Computed values

PET-OMAD-S (machine-learned potential) run on MgCu6Zn (space group No. 123) finished: Hill shear modulus = 49.82 GPa, Young's modulus E in the Hill approximation = 131.1 GPa, elastic modulus C11 = 151.5 GPa, elastic modulus C12 = 95.99 GPa, elastic modulus C13 = 103.9 GPa, elastic modulus C33 = 155.2 GPa
PET-MAD-S 1.6 (machine-learned potential) run on VWC2 (space group Pmm2) finished: Hill shear modulus = 228.6 GPa, Young's modulus E in the Hill approximation = 536.8 GPa, Poisson's ratio (Hill) = 0.174, speed of sound (longitudinal, polycrystalline) = 7.290 km/s, polycrystalline shear wave velocity = 4.580 km/s, Debye temperature from elastic wave velocities = 700.1 K
PET-OMat-S (machine-learned potential) run on TiAlB4 (space group No. 47) finished: Hill shear modulus = 183.1 GPa, Young's modulus E in the Hill approximation = 429.2 GPa
MACE-MPA-0 (machine-learned potential) run on TlSbS3 (space group No. 62) finished: Hill shear modulus = 8.60 GPa, Young's modulus E in the Hill approximation = 22.32 GPa, Poisson's ratio (Hill) = 0.297, speed of sound (longitudinal, polycrystalline) = 2.323 km/s, polycrystalline shear wave velocity = 1.249 km/s, Debye temperature from elastic wave velocities = 141.2 K
PET-OMAD-S (machine-learned potential) run on La3Ge2N3O4 (space group No. 119) finished: Hill shear modulus = 104.8 GPa, Young's modulus E in the Hill approximation = 268.1 GPa, elastic modulus C11 = 336.7 GPa, elastic modulus C12 = 137.6 GPa, elastic modulus C13 = 135.6 GPa, elastic modulus C33 = 330.6 GPa
SevenNet-l3i5 (machine-learned potential) run on NbWC (space group No. 156) finished: Hill shear modulus = 72.22 GPa, Young's modulus E in the Hill approximation = 194.5 GPa, elastic modulus C11 = 286.0 GPa, elastic modulus C12 = 143.9 GPa, elastic modulus C13 = 182.6 GPa, elastic modulus C33 = 333.1 GPa
PET-OMat-S (machine-learned potential) run on CoAgAl2 (space group P4/mmm) finished: Hill shear modulus = 50.62 GPa, Young's modulus E in the Hill approximation = 132.5 GPa, elastic modulus C11 = 188.6 GPa, elastic modulus C12 = 92.40 GPa, elastic modulus C13 = 94.22 GPa, elastic modulus C33 = 123.9 GPa
r2SCAN run on zinc-blende magnesium selenide finished: Hill shear modulus = 17.92 GPa, Young's modulus E in the Hill approximation = 48.07 GPa, elastic modulus C11 = 63.79 GPa, elastic modulus C12 = 43.67 GPa, elastic modulus C44 = 26.38 GPa